Calculated properties

## F-substituted O site in an a-HfO2 layer stack contacted by TiN(001) electrodes, 4.5 Å from the electrode's outer plane at interface 1, in the amorphous HfO2, at a site bonded to 3 Hf, 8.6×10¹³ per cm²
r²SCAN results
remark: one site in one model
q at EF of the electrode: 1 e
Bader electron transfer from the defect to the electrode: 0.50
fluorine Bader charge: -0.79 e
d(F–Hf), shortest bond of the F atom: 2.11 angstrom

## oxygen vacancy defect in an amorphous HfO2 capacitor with top and bottom Pt(111) electrodes, 7.9 Å from the electrode's outer plane at interface 2, in the amorphous HfO2, at a site bonded to 3 Hf, 9.9×10¹³ per cm²
r²SCAN results
remark: one site in one model
q at EF of the electrode: 2 e
Bader electron transfer from the defect to the electrode: 0.87
nearest Hf-Hf distance spanning the vacancy: 3.42 angstrom

## oxygen vacancy in a stack of a-HfO2 between two TaN(001) electrodes, 5.7 Å from the electrode's outer plane at interface 1, in the amorphous HfO2, at a site bonded to 4 Hf, 8.0×10¹³ per cm²
HSE06 results
remark: one site in one model
q at EF of the electrode: 0.00 e
Bader electron transfer from the defect to the electrode: 0.03
nearest Hf-Hf distance spanning the vacancy: 3.21 angstrom

## O vacancy in a stack of amorphous HfO2 sandwiched between W(110) electrodes, with an excess of 6.2 O per nm², 7.9 Å from the electrode's outer plane at interface 1, in the amorphous HfO2, at a site bonded to 3 Hf, 8.8×10¹³ per cm²
r²SCAN results
remark: one site in one model; only metastable here; another charge is nearly as low
q at EF of the electrode: 1 e
Bader electron transfer from the defect to the electrode: 0.34
nearest Hf-Hf distance spanning the vacancy: 3.38 angstrom